r2SCAN gives Y2CrO6 (space group C2/c) a single-crystal elastic constant C46 of 11.2 GPa.
r2SCAN gives SrAg9Bi2 (space group No. 166) a width of the energy range where the principal components of Re ε differ in sign of 0.00 eV and a mean imaginary dielectric constant ε₂ due to interband transitions at wavelengths of 800 to 2500 nm of 43.
r²SCAN+U shifted to the HSE06 gap gives LiFeF6 (space group P42nm) a refractive index at 589 nm (E ⊥ c) of 1.90 and an index of refraction for c-polarized light (589 nm) of 1.92.
r2SCAN gives AgAl4 (space group No. 139) an absorption cross section per unit volume of a small sphere in water from 400 to 700 nm of 4.4 μm²/μm³ and an absorption cross section per unit volume of a small sphere in water from 700 to 1350 nm of 1.5 μm²/μm³.
r²SCAN+rVV10 predicts that K3Na3PbCl8 (space group R-3m) has a potassium electric field gradient (V_zz) of -1.12 ×10²¹ V/m², a (V_xx − V_yy)/V_zz at the K site of 0.77, a K quadrupolar coupling constant C_Q (absolute value) of 1.63 MHz, a K NQR frequency ν_NQR (highest line) of 0.892 MHz, a sodium electric field gradient (V_zz) of -0.13 ×10²¹ V/m² and a (V_xx − V_yy)/V_zz at the Na site of 0.44.
r²SCAN+rVV10 predicts that InAlSe3 (space group No. 36) has an in-plane m_e* of 0.23 m_e, an electron DOS mass m_de of 0.22 m_e, an effective density of states at the conduction band edge at 300 K of 2.6e+18 cm⁻³, an energy of the next conduction band above the lowest one of 0.99 eV, a hole effective mass of 1.1 m_e and an in-plane effective mass of holes of 1.6 m_e.
r2SCAN gives Sr3CaRu2O9 (space group No. 14) a B/G ratio of 2.07, a longitudinal sound velocity v_L of 6.44 km/s, a transverse elastic wave velocity v_t of 3.49 km/s, a mean sound speed of 3.90 km/s, a Debye temperature of 492 K and a glass limit of κ_lat of 1.3 W m-1 K-1.
r²SCAN+rVV10 predicts that Cs2SbH (space group No. 62) has an electron DOS mass m_de of 0.35 m_e, an effective density of states at the conduction band edge at 300 K of 5.2e+18 cm⁻³, an energy of the next conduction band above the lowest one of 0.22 eV, a hole effective mass of 2.2 m_e, a valence-band density-of-states effective mass of 4.9 m_e and an effective density of states in the valence band at 300 K of 2.7e+20 cm⁻³.
r2SCAN predicts that TaAuAl2 (space group P4/mmm) has a λ at the reflectance dip of 570 nm and a minimum reflectance of the dip of 42 %.
r2SCAN predicts that Ba3BiTe2O9 (space group No. 164) has a ρ × λ (worst axis) of 55.0 ×10⁻¹⁶ Ω m².
r2SCAN predicts that Y3ZnS2 (space group No. 71) has an Y 4d electron count per atom (filled states) of 2.3, a DOS-weighted average of E − E_F over occupied Y 4d states of -2.46 eV, a Zn 3d electron count per atom (filled states) of 9.9, a DOS-weighted average of E − E_F over occupied Zn 3d states of -7.14 eV, a S 3p electron count per atom (filled states) of 4.7 and a DOS-weighted average of E − E_F over occupied S 3p states of -4.70 eV.
r2SCAN gives Hf3Pt2Al4 (space group No. 12) an absorption cross section per unit volume of a small sphere in water from 400 to 700 nm of 14 μm²/μm³ and an absorption cross section per unit volume of a small sphere in water from 700 to 1350 nm of 5.3 μm²/μm³.
HSE06 predicts that C8H4KNO2 (space group No. 14) has a calculated E_g^dir of 3.81 eV and a bandgap calculated with spin–orbit coupling (SOC) of 3.81 eV.
r²SCAN+rVV10 predicts that C26H48N2O4 (space group No. 2) has a volume of 8 Å³/atom.
HSE06 predicts that Rb3HSe2O8 (space group No. 15) has a calculated E_g^dir of 5.96 eV and a bandgap calculated with spin–orbit coupling (SOC) of 5.96 eV.
r2SCAN gives Ta3Nb4In (space group No. 123) an In 5p electron count per atom (filled states) of 2.4 and a DOS-weighted average of E − E_F over occupied In 5p states of -2.70 eV.
r²SCAN+rVV10 gives the 121Sb Mössbauer spectrum of La6SbS5 (space group C2/m) a Sb Mössbauer shift δ (w.r.t. InSb) of 1.16 mm/s, a Sb Mössbauer quadrupole coupling constant e²qQ of 0.25 mm/s, an antimony electric field gradient (V_zz) of -0.57 ×10²¹ V/m² and a (V_xx − V_yy)/V_zz at the Sb site of 0.27.
r²SCAN shifted to the HSE06 gap predicts that Ba2SrNpO6 (space group No. 14) has an energy at which direct absorption first reaches 1 per micrometre of 5.26 eV, a calculated blueshift of the absorption onset from the bandgap of 0.89 eV, an energy at which direct absorption first reaches 10 per micrometre of 5.40 eV, an absorption coefficient at 589 nm from direct transitions of 0.00 per μm and an ideal solar cell efficiency for a 0.5 μm thick absorber with direct absorption only of 0.0 %.
r2SCAN predicts that CuAuSe3S (space group P21/m) has a closest Cu–S contact distance of 2.27 angstrom, a closest Se–S contact distance of 2.28 angstrom, a closest Cu–Se contact distance of 2.44 angstrom and a closest Au–Se contact distance of 2.49 angstrom.
r2SCAN predicts that CoNi2 (space group No. 62) has a formation enthalpy of 0.0 eV per atom.
r2SCAN predicts that CuMnNp2O8 (space group Cmmm) has a magnitude of the Cu spin magnetic moment with spin-orbit coupling of 0.60 Bohr magnetons, a magnitude of the Mn spin magnetic moment with spin-orbit coupling of 3.19 Bohr magnetons, a magnitude of the Np spin magnetic moment with spin-orbit coupling of 1.26 Bohr magnetons and a total spin magnetic moment with spin-orbit coupling of 5.81 μB per formula unit.
r2SCAN predicts that LaRhC2 (space group No. 76) has a B/G ratio of 2.61, a longitudinal sound velocity v_L of 5.58 km/s, a transverse elastic wave velocity v_t of 2.81 km/s, a mean sound speed of 3.15 km/s, a Debye temperature of 379 K and a glass limit of κ_lat of 1.0 W m-1 K-1.
r2SCAN gives La2Ni4SbP3 (space group P-4m2) a Sb quadrupolar coupling constant C_Q (absolute value) of 341 MHz and a Sb NQR frequency ν_NQR (highest line) of 102 MHz.
r2SCAN gives ZrPdAgAl (space group No. 216) a single-crystal elastic constant C11 of 159 GPa, a single-crystal elastic constant C12 of 136 GPa and a single-crystal elastic constant C44 of 52.0 GPa.